Compound; Space group; Method; Bulk modulus B0 [GPa]
Fe₄CoNiPd₂Al₈; I4/mmm, tetragonal; r²SCAN; 150